DFT results

amorphous indium gallium zinc oxide with an atomic ratio of In:Ga:Zn = 1:3:6, Ga atom (bonded to 4 O; 3.97 Å from the defect) at an O vacancy (charge 0; the missing O was bonded to 1 Ga and 3 Zn; nearest metals Ga at 1.6 Å, Zn at 1.6 Å, Zn at 2.1 Å, Zn at 2.4 Å and Ga at 3.4 Å); r2SCAN (remark: such values missed their lab check; a learned potential made the glass); C_Q (e²qQ/h) of ⁷¹Ga: 25.5 MHz; EFG asymmetry parameter η: 0.35